{"formula": "rhombohedral strontium nickel fluoride SrNiF₆", "sg": "R3̄", "xc": "HSE06 hybrid DFT", "theoretical smallest direct gap [eV]": 4.437, "shear modulus (Hill average) [GPa]": 12.41, "Young's modulus (Hill average) [GPa]": 29.75, "elastic constant C11 [GPa]": 31.67, "elastic constant C12 [GPa]": -0.01, "elastic constant C13 [GPa]": 11.39}
{"formula": "RbKCl2F12", "sg": "R-3", "case": "-1% biaxial strain in the (11-20) plane", "xc": "GGA-PBEsol", "hole mass (harmonic mean over directions) [m_e]": 4.453, "energy relative to the unstrained cell [meV/atom]": 0.879, "mean in-plane stress, positive in tension [GPa]": -0.346}